Simulation summary

crystal & symmetry & functional & Debye temperature from elastic wave velocities [K] \\
\hline
orthorhombic Al$_{5}$AsSe$_{4}$ & Immm & r2SCAN & 355.8 \\
rhombohedral Cu$_{4}$Al$_{3}$ & R3 & HSE06 & 416.3 \\
trigonal CsTlTe & P3m1 & LDA & 101.0 \\
Cu4ZrSnS6 & Cm & PET-MAD-S 1.6 (machine-learned potential) & 259.1 \\